Simulation summary

Formula; Space group; Case; Functional; Remark; Result; experimental value
Sn₂MgO₃; Pmn2₁, orthorhombic; +2% biaxial strain parallel to (001); hybrid DFT (HSE06); -; calculated band gap 2.1 eV; -
SrCaZnP₂; Cmc2₁, orthorhombic; -2% biaxial strain parallel to (001); PET-OMat-S+D3(BJ) (machine-learned potential); -; "elastic strain energy 6.932 meV/atom; direction-averaged in-plane stress σ_ip (positive for tension) -2.468 GPa"; -
α-ThSi2-type LaSi₂; -; -; DFT (PBEsol); -; "ρ 5.140 g/cm³; average nearest-neighbor distance 2.609 angstrom; cell length a 4.266 angstrom; unit-cell parameter c 13.85 angstrom; ⟨d⟩ from the La site to its 12 NNs 3.201 angstrom"; density 5 g/cm³ (tetragonal, ThSi2 type), a = 4.31, c = 13.8 Å (β, α-ThSi2 type)
ZnBi₂Te; R3m, rhombohedral; -; BEEF-vdW; -; cell volume per atom 37 Å3/atom; -
Hf₃MnPd₁₂; P4/mmm, tetragonal; shear strain of +1.5% between the [001] and [110] directions; HISS; doubtful: the result may have an error that comes from the set-up or the analysis; largest local spin magnetic moment μ_spin 4.619 Bohr magnetons; -
TaMo3; Immm; +2% uniaxial strain along [001]; vdW-DF3-opt1; -; "density of states N(E) averaged over approximately E_F ± 0.2 eV 0.497 states/eV per atom; average Fermi velocity 7.259 10⁵ m/s"; -
AuZn₈; I4/mmm, tetragonal; -; PET-MAD-S 1.6 (machine-learned potential); -; cell volume per atom 15 Å3/atom; -
R-Nb₂O₅; C2/m, monoclinic; -; DFT (r2SCAN); -; reciprocal of the direction-averaged inverse hole effective mass 1.917 m_0; -
Ba₂Zn₂GeSn; P6̄m2, hexagonal; under uniaxial strain of +3% in the [0001] direction; TASK; -; density of states N(E) averaged over approximately E_F ± 0.2 eV 0.184 states/eV per atom; -
In2SnGeGa2Se6; Amm2; +1.5% biaxial strain in the (001) plane; MGGAC; -; calculated band gap 0.0 eV; -
PdPtCu₂O₄; P2/m, monoclinic; under uniaxial strain of -1% in the [001] direction; DFT (PBEsol); -; cell volume per atom 11 Å3/atom; -
C15H10O2; P-1; -; DFT (r2SCAN); doubtful: it includes the strain energy of another functional's geometry; E_form -0.2 eV atom⁻¹; -
Ni₈Bi₂P; Immm, orthorhombic; -; PET-OMat-S (machine-learned potential); -; bulk modulus B 131 GPa; -
Cs2FeBrF6; I4/mmm; spins ferromagnetic; WC; -; total magnetic moment per atom 0.5 μ_B/atom; -
Ag₂FeCuP₂O₈; P4̄, tetragonal; under uniaxial strain of +3% in the [001] direction; DFT (r2SCAN); -; calculated band gap 0.0 eV; -
Ca₂Au₅Al₂; P4/mmm, tetragonal; +1% biaxial strain parallel to (100); MS2; doubtful; density of states N(E) averaged over approximately E_F ± 0.2 eV 0.416 states/eV per atom; -